Simulation summary

At the r2SCAN level, the (010) surface of KBr2 in C2/m (7.4 Å film) shows an ionization potential of 6.1 eV.
According to r2SCAN, the (010) surface of FePt3Cu2 in Cmmm (5.8 Å film) has a work function of 5.1 eV.
According to PBEsol, a (110) slab of Ti3ZnAl2 intermetallic in P4/mmm, #123 (7.9 Å film) has a density of states within about 0.2 eV of the Fermi level of 1.141 states/eV per atom.
According to OFR2, Pd3CuAu4 intermetallic in Cmmm, #65 (remark: doubtful: it includes the strain energy of another functional's geometry) has a formation energy of -0.1 eV per atom.
At the r²SCAN+SOC level, a (101) slab of NbRu3Ge2 (niobium ruthenium germanide) in P4/mmm, #123 (11.4 Å film) shows a work function of 4.5 eV.
According to r2SCAN, an orthorhombic barium vanadium trisulfide(010) slab (5.7 Å film) (remark: doubtful: this method may have relaxed the cell to another structure than the given one) has a net magnetic moment of 0.2 μB per atom.
According to r2SCAN, Ta2MoGa2 intermetallic in P4/mbm, #127 has a volume of 16 Å³ per atom.
At the r2SCAN level, a P_i (q = 0) center in RbNa2Cu3P2 (rubidium sodium copper phosphide) in R-3m, #166 (32-atom cell) shows a largest shift of a host atom of 1.104 Å.
At the r2SCAN level, a (110) slab of NbW4Mo intermetallic in Amm2, #38 (7.8 Å film) shows a density of states within about 0.2 eV of the Fermi level of 0.755 states/eV per atom.
According to OFR2, a v_Zn (q = 0) center in cubic antiperovskite Fe3ZnC (35-atom cell, from the pure elements) (remark: doubtful: it includes the strain energy of another functional's geometry) has a formation energy of 2.4 eV.
According to HSE06, a v_Cr (q = 0) center in K2Cr2O7 (potassium dichromate(VI)) in C2/c, #15 (44-atom cell) has a mean outward shift of the defect site's first shell of neighbours of -0.332 Å and a largest shift of a host atom of 0.903 Å.
At the HSEsol level, TaW3N4 (tantalum tungsten nitride) in P-6m2, #187 shows a density of states within about 0.4 eV of the Fermi level of 0.354 states/eV per atom.
According to HSE06, an In_Hg center (site 1 of 2) in Hg2ZnTe3 (mercury zinc telluride) in P3m1, #156 (1 in 8) has a theoretical widest gap near the Fermi level of 0.361 eV and a theoretical gap between filled and empty levels of 0.000 eV.
According to PBEsol, VNi intermetallic in Pmma, #51 has a net magnetic moment of 0.0 μB per atom.
According to PBEsol, PdPt2Ni5 intermetallic in Cmmm, #65 has a density of 13.45 g/cm³, a mean distance to the nearest neighbour of 2.544 Å, a lattice constant a of 7.196 Å, a lattice constant b of 7.375 Å, a lattice constant c of 3.676 Å and a mean distance from Pt to its 12 nearest neighbours of 2.584 Å.
According to HSE06, CaTiIrGa intermetallic in F-43m, #216 (remark: doubtful) has a mean electron effective mass of 0.92 electron masses.